At the PBE level, BaAl2 (space group P4/nmm) shows a density ρ of 3.61 g/cc, a formation energy with respect to competing phases of -1 meV atom⁻¹, a cohesive energy per atom of 3.17 eV atom⁻¹ and a density of states at the Fermi energy of 0.31 per eV per atom.
According to r2SCAN, In4GaP5 (space group C2) has a magnetic moment per atom of 0.00 μB per atom.
At the r2SCAN level, FeTeSe (space group P213) shows a cell volume per atom of 22.2 Å³/atom.
At the r2SCAN level, NaTiO(PO4) (space group Cc) shows a magnetic moment per atom of 0.00 μB per atom.
At the r²SCAN+U level, CdFeO3 (space group R-3c) shows a maximum on-site magnetic moment of 3.73 μ_B, a saturation magnetic polarisation Js of 0.88 T, an absolute value of the spin polarization at EF of 100 % and an energy of the lowest non-ferromagnetic order relative to the ferromagnetic state of 12 meV per magnetic atom.
At the r²SCAN+rVV10 level, Hf(SeO3)2 (space group C2/m) (orbitals: Hf O Se) shows a theoretical minimum vertical gap of the isolated monolayer minus its band gap of 0.19 eV, an ionisation energy of a free-standing layer of 6.67 eV, a vacuum level difference across the freestanding monolayer of 0.00 eV, a theoretical band gap increase from bulk to freestanding monolayer of 0.44 eV and an isolated-layer net areal moment density m/A of 0 μB per nm².
At the HSE06 level, BaSrTc2O6 (space group P63/mmc) shows a cell volume per atom of 13.4 Å³/atom.
At the r²SCAN+rVV10 level, Al(OH)2Br·2H2O (space group C2/c) shows a magnetic moment per atom of 0.00 μB per atom.